formula, system, method, remark, E_rel (rutile reference) [meV per formula unit]
α-PbO2-type TiO2 with 1 Ga for Ti and 1 Sb for Ti in 16 formula units, "lowest arrangement found, stress-free", r²SCAN+rVV10, this method missed its lab check; these methods wrongly put other TiO2 phases below rutile; the α-PbO2-type cell's phonons weren't tested, -13.5
α-PbO2-type TiO2 with 1 Be for Ti and 1 W for Ti in 16 formula units, "lowest arrangement found, stress-free", LDA, the same calculation in r2SCAN+rVV10 missed its lab check; the rutile cell is partly reconstructed; the rutile cell can't hold a distortion that may lower it; the α-PbO2-type cell is partly reconstructed; these methods wrongly put other TiO2 phases below rutile; the α-PbO2-type cell's phonons weren't tested, -12.5
anatase TiO2 supercell of 16 formula units containing 2 W substituted for Ti and 1 Ti vacancy, "lowest arrangement found, stress-free", HSE06 on r²SCAN+rVV10 geometries, the same calculation in r2SCAN+rVV10 missed its lab check; these methods wrongly put other TiO2 phases below rutile, -51.7
indium- and phosphorus-doped TiO2 anatase (1 In and 1 P in place of titanium in 16 formula units), "lowest arrangement found, stress-free", HSE06 on r²SCAN+rVV10 geometries, the same calculation in r2SCAN+rVV10 missed its lab check; these methods wrongly put other TiO2 phases below rutile, -106.5